When a zero-bias junction of FE Hf0.5Zr0.5O2(001) (Pca2_1) with Ti-terminated TiN(111) on both sides (8-cation-plane film, ordered alloy, TiN (rock salt) strained in-plane to the film, abrupt interfaces, single domain, P referenced to cubic fluorite, Ta replacing the metal in the electrode's interfacial plane at the top interface, P pointing away from the top interface) is calculated with RPBE on r²SCAN+rVV10 geometries (remark: not checked against measurements; the film became distorted at an interface; the reference film became distorted at an interface), the n-type barrier-height shift at the top interface compared with the unmodified one is 0.04 eV.